Simulation summary

Calculations on a sheet of tin selenide SnSe₂ with DFT-PBEsol (remark: without LO-TO splitting) yield an ω_max(Γ) of 260 cm⁻¹.

With DFT-PBEsol, we obtain for a sheet of Al₂BN₃ an ionization energy of 5.40 eV.